First-principles data

methylated amorphous SiO$_2$ model of SiOCH (2.8 × 10¹⁴ Si-CH$_3$/cm², 1.4 × 10¹⁴ OH/cm²) following chemisorption by O-H* + MoOF$_4$ → O-MoOF$_3$* + HF, H2 adsorbed, supercell area of 1.45 nm² by optB88-vdW//r2SCAN+rVV10 (remark: not checked against measurements; one patch of a glass that a learned potential made; the reference surface relaxed to a lower form; the slab may have a lower form) => energy of molecular adsorption, with negative values meaning bound -0.11 eV